First-principles data

| compound | symmetry | case | theory | remark | result |
|---|---|---|---|---|---|
| hexagonal MnNiGe | - | - | r2SCAN meta-GGA | - | E_hull (compound itself excluded from the hull) 39 meV per atom; total density of states (TDOS) at EF 0.31 per eV per atom |
| Ca3Ru | Cmmm, orthorhombic | - | r2SCAN meta-GGA | the magnetic order is undecided | site magnetic moment (max.) 0.75 Bohr magnetons; spontaneous magnetization 0.00 T; abs(P(EF)) 0.00 %; E(lowest non-FM order) − E(FM) -4 meV per magnetic atom |
| Ni2Mo3O8 | P6_3mc, hexagonal | (10-12) facet | r2SCAN meta-GGA | may be polar | γ_surf 1.4 J/m^2 |
| Tl2MoO6 | I4_1/a, tetragonal | - | r2SCAN meta-GGA | - | net magnetic moment μ 0.0 μB/atom |
| Mn3CuAl2Ge2 | P-4m2, tetragonal | - | r2SCAN meta-GGA | - | shear modulus 68 GPa; modulus of elasticity 167 GPa |
| KNaW2O6 | P4/mmm, tetragonal | - | r2SCAN meta-GGA | - | shear modulus 124 GPa; modulus of elasticity 314 GPa |
| BaSc2(SeO3)4 | P-1, triclinic | - | r²SCAN+rVV10 | - | enthalpy of formation -2.0 eV atom⁻¹ |
| Mg3O2(SeO3) | P2_1/c, monoclinic | - | r²SCAN+rVV10 | - | enthalpy of formation -2.3 eV atom⁻¹ |
| La3LuO6 | R-3, rhombohedral | - | r2SCAN meta-GGA | - | computed energy gap 4.1 eV |
| WMo3N8 | P-6m2 | - | r²SCAN, harmonic | - | softest optical mode frequency at the Γ point (r2SCAN, negative for an unstable mode) 95 1/cm; r2SCAN maximum zone-center phonon frequency without the nonanalytic correction 1125 1/cm; lowest cell-doubling phonon frequency (r2SCAN, negative if imaginary) 50 1/cm; largest imaginary phonon frequency (r2SCAN, given as negative, 0 if none) 0 1/cm; r²SCAN maximum phonon frequency ω_max 1125 1/cm; mean phonon wavenumber at the r²SCAN level 545 1/cm |
| Al7C | R-3, rhombohedral | nonmagnetic calculation | r2SCAN meta-GGA | - | crystal density 2.85 g/cm^3; cohesive energy Ec 3.94 eV atom⁻¹; total density of states (TDOS) at EF 0.308 per eV per atom |
| Zn3In2N4 | P3m1, trigonal | - | PET-MAD, harmonic, on a structure that the potential relaxed and DFT didn't | - | MLIP-predicted lowest ω_opt(Γ) (< 0 if imaginary) 3 1/cm; ML-potential frequency of the top Gamma-point phonon excluding the LO shift 772 1/cm; phonon ω_min over cell-doubling q (ML potential, < 0 if imaginary) -1 1/cm; upper limit of the phonon spectrum predicted by an ML potential 772 1/cm |
| MnFe | P4/mmm, tetragonal | - | DFT-LDA | - | noncollinear (NCL) energy gain ΔE vs. the lowest collinear (CL) state 46.9 meV per magnetic atom; energy gain of noncollinear order at fixed geometry 44.5 meV per magnetic atom; noncoplanar energy gain ΔE vs. the lowest collinear or coplanar spin arrangement 0.0 meV per magnetic atom; energy gain of the lowest magnetic state found (collinear or noncollinear) over the trial's own order 73.6 meV per magnetic atom; ∠(Si, Sj) for the closest spins that are neither parallel nor antiparallel 155 degrees; resultant moment per magnetic site with spin orientations relaxed 0.67 Bohr magnetons |
| Al(N3)3 | Pm-3m | - | HSE06 hybrid DFT | - | computed energy gap 4.7 eV |
| Al3C2N | P3m1, trigonal | - | r2SCAN meta-GGA | - | crystal density 2.97 g/cm^3; E_hull (compound itself excluded from the hull) 94 meV per atom; cohesive energy Ec 5.71 eV atom⁻¹; total density of states (TDOS) at EF 0.04 per eV per atom |
| AgCuCdGeSe4 | I-4, tetragonal | - | the RPA on formation and cohesion (on r²SCAN's orbitals) | - | cohesive energy E_coh from ACFDT-RPA 2.93 eV atom⁻¹; random-phase-approximation (RPA) formation energy -0.39 eV atom⁻¹ |